Computed values

We ran r²SCAN+rVV10 on Na$_{6}$BiAs in P4/nmm and found that its density is 3.58 g/cm³, its energy above competing phases is 30 meV/atom and its cohesive energy is 2.04 eV/atom.
We ran r²SCAN+rVV10 on BiAuSCl$_{2}$ in Cmcm and found that its density is 7.06 g/cm³, its energy above competing phases is 67 meV/atom and its cohesive energy is 3.10 eV/atom.